First-principles data

At the LAK on r²SCAN geometries level, an In atom (bonded to 7 O; to 6 O without the defect; 2.60 Å from the defect) at interstitial H (charge -1; as a hydroxyl; nearest metals In at 2.6 Å, In at 2.7 Å, In at 2.8 Å, In at 2.8 Å and In at 2.9 Å) in amorphous In2O3 (remark: such values missed their lab check, which had only other elements; a learned potential made the glass; metals trap two of the electrons, and in HSE06 such forms are almost never as stable as charge +1; includes a lasting rearrangement of the glass) shows a ¹¹⁵In NQCC (C_Q) of 188 MHz. According to HSE06 on r²SCAN geometries, an In atom (bonded to 5 O at 2.07 to 2.45 Å) in amorphous indium zinc oxide with an atomic In:Zn ratio of 5:1 (sample 3, generated by quenching, no defect introduced) (remark: such values missed their lab check, which had only other elements; a learned potential made the glass) has a ¹¹⁵In NQCC (C_Q) of -232 MHz. At the LAK on r²SCAN geometries level, an In atom (bonded to 6 O; 3.14 Å from the defect) at interstitial H (charge +1; as a hydroxyl; nearest metals Ga at 2.5 Å, In at 2.7 Å, In at 2.8 Å, Ga at 3.1 Å and In at 3.1 Å) in amorphous indium gallium oxide with an atomic In:Ga ratio of 2:1 (remark: such values missed their lab check, which had only other elements; a learned potential made the glass; includes a lasting rearrangement of the glass) shows a ¹¹⁵In NQCC (C_Q) of 312 MHz. At the LAK on r²SCAN geometries level, an In atom (bonded to 5 O; 2.54 Å from the defect) at interstitial H (charge +1; as a hydroxyl; nearest metals In at 2.5 Å, In at 2.7 Å, In at 2.9 Å, In at 3.2 Å and In at 3.3 Å) in amorphous In-Ga oxide (In:Ga = 3:1) (remark: such values missed their lab check, which had only other elements; a learned potential made the glass; the sign means little, as η is near 1) shows a ¹¹⁵In NQCC (C_Q) of 263 MHz. At the LAK on r²SCAN geometries level, an In atom (bonded to 5 O; 3.09 Å from the defect) at an O vacancy holding one H (charge +1; as H on metal; the missing O was bonded to 3 In and 1 Zn; nearest metals In at 1.9 Å, In at 2.3 Å, In at 2.3 Å, Zn at 2.7 Å and In at 3.3 Å) in amorphous In-Zn oxide (In:Zn = 2:1) (remark: such values missed their lab check, which had only other elements; a learned potential made the glass) shows a ¹¹⁵In NQCC (C_Q) of 165 MHz.